Simulation summary

Crystal; Space group; System; Functional; Remark; Result; expt.
Mg4SSe2Te; Ama2; -; N12; -; "average ε_∞ 4.740; E_onset (α = 10 μm⁻¹) 3.891 eV; 589 nm reflectivity 17.49 %; refractive index at 589 nm 2.438; extinction coefficient at 589 nm 0.013; refractive index at 193 nm 2.282"; -
cubic sodium selenoantimonate; I-43m; at 3 gigapascals; PBEsol; doubtful; "average ε_∞ 7.630; long-wavelength refractive index n_∞ averaged over polarisation directions 2.762"; -
K5AgO2Se; P4/mmm; -; AK13; -; "average ε_∞ 2.640; long-wavelength refractive index n_∞ averaged over polarisation directions 1.625"; -
orthorhombic Ag2SbOF5; Imm2; -; PBEsol; doubtful; "average ε_∞ 2.644; long-wavelength refractive index n_∞ averaged over polarisation directions 1.626"; -
cubic LiBaSrO6At; F-43m; -; PBEsol; doubtful; "average ε_∞ 4.358; long-wavelength refractive index n_∞ averaged over polarisation directions 2.088"; -
monoclinic zinc pyrophosphate (Zn2P2O7); P21/c; -; PBEsol; -; "average ε_∞ 3.221; long-wavelength refractive index n_∞ averaged over polarisation directions 1.795"; -
trigonal CaZrN2O8; P-3; -; AK13; -; "average ε_∞ 3.519; long-wavelength refractive index n_∞ averaged over polarisation directions 1.876; Δn (n_e − n_o) 0.004"; -
orthorhombic NaH6PO6; P212121; at 7.5 gigapascals; N12; -; "average ε_∞ 2.361; long-wavelength refractive index n_∞ averaged over polarisation directions 1.537"; NaH6PO6 (P212121) at ambient pressure: refractive index 1.4629 (at 589 nm)